Nb3GaN (Cmcm) / r²SCAN / mass per unit volume: 8.29 g/cc / E_compound − E_competing phases: 8 meV/atom / E_coh per atom: 6.19 eV/atom / DOS at E_F: 0.45 per eV per atom
(H, Sc)-codoped Σ5(210) GB in Al / GGA-PBE / γ_GB: 0.044 J/m2 / GB segregation energy: -0.561 eV per solute / E_seg of the least bound solute: -0.606 eV / e_GB: 1.09 Å
LaGdAc2O6 (C2/m) / r²SCAN (remark: the magnetic order is undecided) / net spin moment: 0.0 μB/atom
4-fold vacancy in ZrO2 (Δμ(O) = −1 eV) / VASP (PBEsol, Makov-Payne) / relaxation energy E_rel of the first electron: 0.976 eV / correlation energy (U): 0.334 eV / binding energy: 0.000 eV
Cd-doped GaAs (1.3×10¹⁴ cm⁻³) under +0.26% strain / VASP (PBEsol) (remark: the next with an even envelope) / spacing to the next energy level: 8.61 meV
HfN/10 ML AlN/GaN under −2% strain with In in channel plane 2 / our DFT code (PBE) (remark: planes in order from the GaN) / sheet carrier density n_s: 38.5 10¹²/cm² / average barrier height: 1.49 eV / smallest buckling amplitude among the nitride planes: 0.60 Å / depth of the two-dimensional electron system (2DES): 3.70 Å / subband spacing: 1.05 eV
GaP, doped with 10^18 cm⁻³ Mg, grown at 600 °C with anion share 0.85 and 10^−4 bar of hydrogen, annealed at 600 °C / VASP (PBEsol) / log10 of the free hole concentration p in cm⁻³: 17.91 / log10 of the solid solubility limit in atoms/cm³: 17.79 / supersaturation of the dopant: 0.0699 eV
cubic barium stannate / HSE06 / theoretical VBM–CBM gap: 2.5 eV; vs experiment: band gap = 3.0 eV (cubic perovskite, indirect, approximate)
ZrTiC (F-43m) / r²SCAN / ΔH_f: -0.7 eV/atom
tetragonal BaNi2As2 (103) surface, spin polarization neglected / r²SCAN+rVV10 / surface formation energy: 0.8 J/m2
WSe2 grown at 1100 °C (anion share 0.6) with Nb at a doping level of 10^20.6 cm⁻³ / VASP (PBEsol with hybrid band edges) / log10 of the free hole concentration p in cm⁻³: 20.60 / log10 of the solid solubility limit in atoms/cm³: 20.86 / supersaturation of the dopant: -0.171 eV
Ta3Be2 (201) surface (P4/mbm) / r²SCAN / work function Φ: 4.7 eV
KLi2Bi (100) surface (Fm-3m) / r²SCAN+rVV10 / semi-local DFT ionization potential (IP): 2.28 eV / electron affinity (semilocal DFT): 0.58 eV
dicobalt phosphide (Pnma) / r²SCAN / mass per unit volume: 7.75 g/cc / E_compound − E_competing phases: 50 meV/atom / E_coh per atom: 4.69 eV/atom / DOS at E_F: 0.26 per eV per atom; vs experiment: density = 7.4 g/cm³ (pycnometry)
A15 Nb3Ga / r²SCAN / ΔH_f: -0.2 eV/atom
PbYF7 (P2_1) / r²SCAN / V/N: 16 Å³ per atom
Au3In2Bi (010) surface (Cmcm) / r²SCAN+rVV10 / work function Φ: 4.3 eV
Pd4InAl3 (100) surface (P2_1) / learned potential, on a structure that it relaxed and DFT didn't / ΔE_H* (MLFF energy and relaxation, not DFT-relaxed): 0.22 eV / E_ads of CO (MLIP energy and geometry, no DFT relaxation): -0.75 eV / E_ads(H) − E_ads(CO) (ML potential energies and geometry, not DFT-relaxed): 0.97 eV
MoRe2Se4 (P-1) / HSE06 / theoretical VBM–CBM gap: 1.7 eV
CsLiPt3Ga4 (P4/mmm) / GGA-PBE / ΔH_f: -0.5 eV/atom
Rb4H3Cl (Im-3m) / r²SCAN+rVV10 / mass per unit volume: 3.14 g/cc / E_compound − E_competing phases: 44 meV/atom / E_coh per atom: 2.19 eV/atom
Sr2InN (001) surface (Pm) / r²SCAN+rVV10 / surface formation energy: 0.7 J/m2
half-Heusler NiZnSb (110) surface, spin polarization neglected / GGA-PBE / work function Φ: 4.6 eV
Po (Pm-3m), (210) surface / r²SCAN+rVV10 / work function Φ: 4.5 eV